{"compound": "rhombohedral GaZnYO4", "space_group": "#160", "system": "+0.8% biaxial strain in the (10-10) plane", "method": "SevenNet-0 (machine-learned potential)", "energy relative to the unstrained cell [meV/atom]": 1.005, "mean in-plane stress, positive in tension [GPa]": 1.571}